DFT results

Al₄K₂Si₄Sr in I4/mmm / r²SCAN+rVV10 / magnetization M 0.00 μB/atom
B₃Ni₂Pt in Cmcm / r2SCAN meta-GGA / magnetization M 0.00 μB/atom
AlKTe₂ in R3 / r²SCAN+rVV10 / magnetization M 0.00 μB/atom
B₃₀Cd₃CsMg₆Ti₁₁Zn in P3m1 / r2SCAN meta-GGA / magnetization M 0.00 μB/atom